compound, case, theory, remark, classical capture barrier from the configuration-coordinate curves (electron capture at charge +1) [eV], Marcus capture barrier (electron capture at charge +1) [eV]
m-HfO2, "S_{O}–H_{i}, 3-coordinate O site, mean O–Hf bond length 2.08 Å, spin-only moments 0 μB (charge +1) and 1 μB (charge 0)", HISS, "one charge is never the lowest (negative U); from an extrapolated curve; such barriers missed their lab check, and real ones can be far lower", 0.05, 0.07